With DFT-PBEsol, we obtain for F on O's site in α-Al2O3 (R-3c) (charge +1) a shortest F–Al distance around F (×2) of 1.94 Å, a harmonic fluorine–aluminum stretch constant for the 2 closest aluminum atoms of 1.4 eV/Å², a fluorine–aluminum separation for the 3rd to 4th closest neighbouring aluminum atoms of 2.18 Å and a F–Al stretching force constant for the 3rd to 4th nearest Al atoms of -1.4 eV/Å².